First-principles data

Formula  System  Functional  Remark  Result
amorphous SiCN:H dielectric whose H atomic fraction is 39% (represented by Si₃₆N₂₂C₂₈H₅₄)  reaction Si-H + NH3 → Si-NH2 + H2 of one molecule with one Si-H bond, for one typical Si–H bond of length 1.47 Å, with Si bound to 1 H and 3 N and the departing H bound to 1 Si  r2SCAN+rVV10  the glass is a bond-switching model  zero-point shift in the energy of the molecular precursor state at the bond (free gas and empty glass as reference) 0.03 eV; ZPE correction to the TS energy (relative to the gas-phase molecule and the empty glass) -0.08 eV; ΔE_ZPE for the reaction of the free gas with the empty glass, with the by-product removed to the gas phase -0.18 eV
porous organosilicate glass (SiCOH) with two methyl groups to three Si (modelled as Si27C18O45H54)  reaction Si-O + HF → Si-F + H-O of one molecule with one Si-O bond, at one 1.62 Å bond picked as typical, with the attacked Si bonded to 3 O and 1 C, and the leaving O to 2 Si at an angle of 141° to the bond  r2SCAN+rVV10  the glass is a bond-switching model  zero-point shift in the energy of the molecular precursor state at the bond (free gas and empty glass as reference) 0.07 eV; ZPE correction to the TS energy (relative to the gas-phase molecule and the empty glass) 0.02 eV; ZPE correction to the reaction energy (from the gas-phase molecule and pristine glass) 0.09 eV